DFT results

Task: estimate the r²SCAN+rVV10 result for Mg3Si2O5(OH)4 (space group P63cm).
Answer: vibrational free energy F_vib at T = 50 K 137 meV/atom, vibrational free energy F_vib at T = 100 K 136 meV/atom, vibrational free energy F_vib at T = 200 K 132 meV/atom, vibrational free energy F_vib at T = 298 K 122 meV/atom, vibrational free energy F_vib at T = 600 K 64 meV/atom and vibrational free energy F_vib at T = 1000 K -61 meV/atom

Task: estimate the r²SCAN result for ordered Hf0.25Ti0.75O2 (space group P-1).
Answer: vibrational free energy F_vib at T = 50 K 74 meV/atom, vibrational free energy F_vib at T = 100 K 73 meV/atom, vibrational free energy F_vib at T = 200 K 66 meV/atom, vibrational free energy F_vib at T = 298 K 53 meV/atom, vibrational free energy F_vib at T = 600 K -22 meV/atom and vibrational free energy F_vib at T = 1000 K -177 meV/atom

Q: What does r²SCAN give for SnLi2TeO6 (space group Pnn2)?
A: The vibrational free energy F_vib at T = 50 K is 73 meV/atom, the vibrational free energy F_vib at T = 100 K is 72 meV/atom, the vibrational free energy F_vib at T = 200 K is 65 meV/atom, the vibrational free energy F_vib at T = 298 K is 51 meV/atom, the vibrational free energy F_vib at T = 600 K is -27 meV/atom and the vibrational free energy F_vib at T = 1000 K is -184 meV/atom.

Task: estimate the r²SCAN+rVV10 result for MgCsBr3 (space group P63/mmc).
Answer: vibrational free energy F_vib at T = 50 K 19 meV/atom, vibrational free energy F_vib at T = 100 K 11 meV/atom, vibrational free energy F_vib at T = 200 K -19 meV/atom, vibrational free energy F_vib at T = 298 K -61 meV/atom, vibrational free energy F_vib at T = 600 K -233 meV/atom and vibrational free energy F_vib at T = 1000 K -521 meV/atom

Q: What does r²SCAN give for Bi2DyO4I (space group P4/mmm)?
A: The vibrational free energy F_vib at T = 50 K is 45 meV/atom, the vibrational free energy F_vib at T = 100 K is 41 meV/atom, the vibrational free energy F_vib at T = 200 K is 24 meV/atom, the vibrational free energy F_vib at T = 298 K is -2 meV/atom, the vibrational free energy F_vib at T = 600 K is -122 meV/atom and the vibrational free energy F_vib at T = 1000 K is -339 meV/atom.

Q: What does r²SCAN+rVV10 give for SnAg3Cl8 (space group C222)?
A: The vibrational free energy F_vib at T = 50 K is 25 meV/atom, the vibrational free energy F_vib at T = 100 K is 19 meV/atom, the vibrational free energy F_vib at T = 200 K is -6 meV/atom, the vibrational free energy F_vib at T = 298 K is -43 meV/atom, the vibrational free energy F_vib at T = 600 K is -197 meV/atom and the vibrational free energy F_vib at T = 1000 K is -462 meV/atom.

Q: What does r²SCAN+U give for MnBi12O20 (space group C2)?
A: The vibrational free energy F_vib at T = 50 K is 48 meV/atom, the vibrational free energy F_vib at T = 100 K is 44 meV/atom, the vibrational free energy F_vib at T = 200 K is 28 meV/atom, the vibrational free energy F_vib at T = 298 K is 2 meV/atom, the vibrational free energy F_vib at T = 600 K is -116 meV/atom and the vibrational free energy F_vib at T = 1000 K is -330 meV/atom.

Q: What does r²SCAN give for ordered Cd0.5Zn0.5GeAs2 (space group I-4)?
A: The vibrational free energy F_vib at T = 50 K is 30 meV/atom, the vibrational free energy F_vib at T = 100 K is 26 meV/atom, the vibrational free energy F_vib at T = 200 K is 5 meV/atom, the vibrational free energy F_vib at T = 298 K is -26 meV/atom, the vibrational free energy F_vib at T = 600 K is -165 meV/atom and the vibrational free energy F_vib at T = 1000 K is -408 meV/atom.

Task: estimate the r²SCAN+rVV10 result for ScPoBr (space group Pmmn).
Answer: vibrational free energy F_vib at T = 50 K 21 meV/atom, vibrational free energy F_vib at T = 100 K 14 meV/atom, vibrational free energy F_vib at T = 200 K -15 meV/atom, vibrational free energy F_vib at T = 298 K -54 meV/atom, vibrational free energy F_vib at T = 600 K -220 meV/atom and vibrational free energy F_vib at T = 1000 K -499 meV/atom

Q: What does r²SCAN+rVV10 give for InSmBa3S6 (space group R-3c)?
A: The vibrational free energy F_vib at T = 50 K is 29 meV/atom, the vibrational free energy F_vib at T = 100 K is 24 meV/atom, the vibrational free energy F_vib at T = 200 K is 4 meV/atom, the vibrational free energy F_vib at T = 298 K is -28 meV/atom, the vibrational free energy F_vib at T = 600 K is -169 meV/atom and the vibrational free energy F_vib at T = 1000 K is -415 meV/atom.

Task: estimate the r²SCAN+U result for Ni4ZnO8 (space group R-3m).
Answer: vibrational free energy F_vib at T = 50 K 79 meV/atom, vibrational free energy F_vib at T = 100 K 78 meV/atom, vibrational free energy F_vib at T = 200 K 72 meV/atom, vibrational free energy F_vib at T = 298 K 60 meV/atom, vibrational free energy F_vib at T = 600 K -9 meV/atom and vibrational free energy F_vib at T = 1000 K -156 meV/atom

Task: estimate the r²SCAN+rVV10 result for TiSb3S8 (space group R-3m).
Answer: vibrational free energy F_vib at T = 50 K 36 meV/atom, vibrational free energy F_vib at T = 100 K 32 meV/atom, vibrational free energy F_vib at T = 200 K 15 meV/atom, vibrational free energy F_vib at T = 298 K -12 meV/atom, vibrational free energy F_vib at T = 600 K -138 meV/atom and vibrational free energy F_vib at T = 1000 K -363 meV/atom

Task: estimate the r²SCAN result for CaLuO4B (space group Pnma).
Answer: vibrational free energy F_vib at T = 50 K 83 meV/atom, vibrational free energy F_vib at T = 100 K 81 meV/atom, vibrational free energy F_vib at T = 200 K 73 meV/atom, vibrational free energy F_vib at T = 298 K 57 meV/atom, vibrational free energy F_vib at T = 600 K -23 meV/atom and vibrational free energy F_vib at T = 1000 K -182 meV/atom

Q: What does r²SCAN+U give for Ta2TiO6 (space group P42/mnm)?
A: The vibrational free energy F_vib at T = 50 K is 66 meV/atom, the vibrational free energy F_vib at T = 100 K is 64 meV/atom, the vibrational free energy F_vib at T = 200 K is 55 meV/atom, the vibrational free energy F_vib at T = 298 K is 39 meV/atom, the vibrational free energy F_vib at T = 600 K is -48 meV/atom and the vibrational free energy F_vib at T = 1000 K is -218 meV/atom.

Q: What does r²SCAN+U give for CrCaP2O7 (space group P-1)?
A: The vibrational free energy F_vib at T = 50 K is 90 meV/atom, the vibrational free energy F_vib at T = 100 K is 89 meV/atom, the vibrational free energy F_vib at T = 200 K is 81 meV/atom, the vibrational free energy F_vib at T = 298 K is 67 meV/atom, the vibrational free energy F_vib at T = 600 K is -7 meV/atom and the vibrational free energy F_vib at T = 1000 K is -157 meV/atom.

Task: estimate the r²SCAN+rVV10 result for MgSrSe2 (space group R-3m).
Answer: vibrational free energy F_vib at T = 50 K 26 meV/atom, vibrational free energy F_vib at T = 100 K 21 meV/atom, vibrational free energy F_vib at T = 200 K 0.0 meV/atom, vibrational free energy F_vib at T = 298 K -33 meV/atom, vibrational free energy F_vib at T = 600 K -177 meV/atom and vibrational free energy F_vib at T = 1000 K -428 meV/atom